First-principles data

Compound & Symmetry & Theory & Remark & Result \\
\hline
tetragonal ordered Mg0.5Zn0.25Cd0.25Se & I-4, tetragonal & PBEsol & - & m_h* (harmonic average over directions) 0.351 m₀; Hill-averaged shear modulus G_H 17.42 GPa; polycrystalline Young's modulus (Hill) 47.05 GPa; elastic constant C11 65.88 GPa; elastic constant C12 45.12 GPa \\
monoclinic ordered Ba0.5Ca0.5C2N2S2 & C2, monoclinic & PBEsol & - & m_h* (harmonic average over directions) 1.866 m₀; Hill-averaged shear modulus G_H 10.01 GPa; polycrystalline Young's modulus (Hill) 26.31 GPa; polycrystalline Poisson's ratio ν (Hill average) 0.315; speed of sound (longitudinal, polycrystalline) 3.803 km s⁻¹ \\
rhombohedral Bi2BaLi4 & R-3m, rhombohedral & r2SCAN & - & m_h* (harmonic average over directions) 0.260 m₀ \\
monoclinic LuSbO4 & P2/c, monoclinic & HSE06 & doubtful & m_h* (harmonic average over directions) 2.738 m₀ \\
In2Al5P3As4 & R3m & r2SCAN & - & m_h* (harmonic average over directions) 0.286 m₀ \\
tetragonal Mg2GeO4 & I-42m, tetragonal & PBEsol & doubtful & m_h* (harmonic average over directions) 4.551 m₀ \\
monoclinic Cd3PbSe2S2 & C2, monoclinic & MS1 & doubtful & m_h* (harmonic average over directions) 1.044 m₀ \\
rhombohedral Sc2OSeF2 & R-3m, rhombohedral & r2SCAN & - & m_h* (harmonic average over directions) 0.679 m₀ \\
monoclinic ordered In0.8Al0.2Sb0.6P0.4 & Cm, monoclinic & r2SCAN & - & m_h* (harmonic average over directions) 0.101 m₀; maximum phonon frequency at Γ (simulation cell) 406.0 cm^-1; ΔH_mix relative to In4AlSb5 (Imm2) and In4AlP5 (Imm2) 36.17 meV atom⁻¹ \\
Cd5Se4Te & R3m & TASK & - & m_h* (harmonic average over directions) 0.383 m₀ \\
monoclinic HgSn2O2Cl2 & C2/m, monoclinic & rVV10 & - & m_h* (harmonic average over directions) 1.121 m₀ \\
tetragonal BiCu2LaO2S2 & P4mm, tetragonal & LDA & doubtful & m_h* (harmonic average over directions) 1.377 m₀ \\
SrZnNBr & R-3m & r2SCAN & doubtful & m_h* (harmonic average over directions) 4.460 m₀ \\
orthorhombic BAl3P2As2 & Pmm2, orthorhombic & PBEsol & - & m_h* (harmonic average over directions) 0.292 m₀; Hill-averaged shear modulus G_H 49.70 GPa; polycrystalline Young's modulus (Hill) 125.9 GPa; polycrystalline Poisson's ratio ν (Hill average) 0.267; empirically estimated Vickers hardness 7.505 GPa \\
monoclinic Sn4S3O3 & Cm, monoclinic & rVV10 & doubtful & m_h* (harmonic average over directions) 1.420 m₀ \\
TlCdFBr2 & P21/m & vdW-DF-cx & doubtful & m_h* (harmonic average over directions) 1.418 m₀ \\
monoclinic ScSeF & C2/m, monoclinic & SG4 & - & m_h* (harmonic average over directions) 0.704 m₀ \\
orthorhombic TiSiO4 & Pnc2, orthorhombic & PBEsol & - & m_h* (harmonic average over directions) 1.417 m₀; Hill-averaged shear modulus G_H 117.9 GPa; polycrystalline Young's modulus (Hill) 307.7 GPa; polycrystalline Poisson's ratio ν (Hill average) 0.305; speed of sound (longitudinal, polycrystalline) 9.805 km s⁻¹ \\
monoclinic Sn2CdI6 & C2/m, monoclinic & r2SCAN+rVV10 & - & m_h* (harmonic average over directions) 0.697 m₀ \\
monoclinic AlInTe3 & P21/m, monoclinic & SOGGA & - & m_h* (harmonic average over directions) 0.465 m₀; Hill-averaged shear modulus G_H 7.42 GPa; polycrystalline Young's modulus (Hill) 19.28 GPa; polycrystalline Poisson's ratio ν (Hill average) 0.299; speed of sound (longitudinal, polycrystalline) 2.227 km s⁻¹ \\
rhombohedral NbAg3S3Se & R3m, rhombohedral & r2SCAN & - & m_h* (harmonic average over directions) 0.744 m₀ \\
monoclinic ordered AgAlS0.5Se1.5 & C2, monoclinic & OFR2 & - & m_h* (harmonic average over directions) 0.518 m₀ \\
orthorhombic ThMg2S4 & Cmmm, orthorhombic & MGGAC & - & m_h* (harmonic average over directions) 0.893 m₀ \\
tetragonal Cs2RbTeH & P4/mmm, tetragonal & LMBJ & - & m_h* (harmonic average over directions) 0.919 m₀ \\